DFT results

| formula | space group | case | functional | remark | result |
|---|---|---|---|---|---|
| intermetallic AuGa(100) surface | Pnma, orthorhombic | 15.5 Å film | r²SCAN | doubtful: it includes the strain energy of another functional's geometry | surface energy 0.96 J/m2 |
| Hf3Sb (hafnium antimonide) | P6_3/mmc, hexagonal | (0001) facet, 5.2 Å film | PBEsol | - | density of states within about 0.2 eV of the Fermi level 1.127 states/eV per atom |